Computed values

formula; symmetry; case; functional; result
MgY2GeS6; P-6m2; under 4 GPa pressure; DFT (PBE); average DOS within approximately ±0.2 eV of the Fermi level 0.345 states/eV per atom
WMoN2; P-3m1; ε_[0001] = +3%, uniaxial; PET-OMat-S (machine-learned potential); "energy relative to the unstrained structure 17.49 meV/atom; uniaxial stress (+ tensile, − compressive) 17.75 GPa"
ZrVC2; P4/mmm; -; DFT (r2SCAN); "average DOS within approximately ±0.2 eV of the Fermi level 0.472 states/eV per atom; average electron speed at the Fermi level 4.131 10⁵ m/s"
In2GaPAs2; Imm2; -; DFT (PBE); "length of lattice vector a 4.195 Å; cell length b 12.66 Å; c 5.973 Å; density 5.026 g/cc; avg. NN distance rNN 2.511 Å"